Calculated properties

Crystal & Symmetry & System & Method & Principal ¹³C hyperfine value (smallest in size) [MHz] & Principal ¹³C hyperfine value (middle in size) [MHz] & Principal ¹³C hyperfine value (largest in size) [MHz] & Core-polarization part of the isotropic ¹³C hyperfine coupling [MHz] \\
\hline
4H-SiC & No. 186 & complex of Sc at the Si position and F at an interstitial site, 4H polytype, charge +1, spin 1/2, on the quasi-cubic site of Si, about Cs symmetry, nucleus: C with 4 Si at 1.87 to 1.90 Å, 2.75 Å from the atom with the most spin, mean of 2 alike & HSE06 & 7.10 & 7.24 & 26.4 & -6.73 \\
diamond (C) & - & Mg-vacancy complex, charge -3, spin 1/2, about Ci symmetry, nucleus: C with 4 C at 1.53 to 1.55 Å, 4.45 Å from the atom with the most spin, mean of 2 alike & HSE06 & 7.54 & 7.57 & 11.8 & -1.30 \\